A (10-10) slab of hexagonal LaScCu4 [P6/mmm] (14.6 Å thick layer) was studied in r2SCAN+rVV10, where its surface energy γ equals 1.64 J/m2.
A (100) slab of orthorhombic RhPt5 [Cmmm] (5.8 Å thick layer) was studied in HSE12 (remark: doubtful: it includes the strain energy of another functional's geometry), where its surface energy γ equals 2.06 J/m2.
A (110) slab of tetragonal Ta2AuAl [P4mm] (10.1 Å thick layer) was studied in EAM (force field), where its surface energy γ equals 1.33 J/m2.
A (001) slab of tetragonal HfCo4Ge6 [I-42m] (12.8 Å thick layer) was studied in MACE-MPA-0 (machine-learned potential), where its surface energy γ equals 1.31 J/m2.
Within PET-OMat-S+D3(BJ) (machine-learned potential), a (100) slab of monoclinic In3GaAl2N6 [C2] (9.9 Å thick layer) is found to have a surface energy γ of 2.04 J/m2.
Within MACE-MPA-0 (machine-learned potential), the (100) surface of Mg2CdZn2S5 [I-4m2] (5.9 Å film) is found to have a surface energy γ of 0.50 J/m2.
A (100) slab of orthorhombic Cs2SnBrI3 [Immm] (14.4 Å thick layer) was studied in hybrid DFT (HSE06) (remark: doubtful: the k-mesh, or the interpolation on it, may be too coarse), where its surface energy γ equals 0.06 J/m2.
Within hybrid DFT (HSE06), a (110) slab of tetragonal Ta4Ru5Zn [P4/mmm] (4.5 Å thick layer) (remark: doubtful: it includes the strain energy of another functional's geometry) is found to have a surface energy γ of 2.34 J/m2.
Within MACE-MPA-0 (machine-learned potential), a (10-11) slab of rhombohedral Sn4Bi2P [R-3m] (7.4 Å thick layer) is found to have a surface energy γ of 0.20 J/m2.
Within hybrid DFT (HSE06), a (10-10) slab of hexagonal MgLaRu [P-62m] (6.3 Å thick layer) (remark: doubtful: it includes the strain energy of another functional's geometry) is found to have a surface energy γ of 0.80 J/m2.
The (100) surface of Pt2CuGa [I4/mmm] (9.9 Å film) was studied in optB86b-vdW (remark: doubtful: it includes the strain energy of another functional's geometry), where its surface energy γ equals 1.93 J/m2.
A (100) slab of monoclinic La8AgGa2 [C2/m] (18.1 Å thick layer) was studied in r2SCAN+SOC (remark: doubtful: it includes the strain energy of another functional's geometry), where its surface energy γ equals 0.91 J/m2.